{"formula": "AsPRh3", "sg": "I212121, No. 24", "xc": "WC", "remark": "doubtful: it includes the strain energy of another functional's geometry", "E_mix (ref. Rh3P2 and Rh3As2, both P-4m2) [meV atom⁻¹]": 0.249}